Task: estimate the r2SCAN result for LaYSc₂S₄ (P2/m, monoclinic).
Answer: reflectance at a wavelength of 450 nm 20 %, reflectance at a wavelength of 550 nm 55 %, reflectance at a wavelength of 633 nm 74 % and reflectance at a wavelength of 650 nm 77 %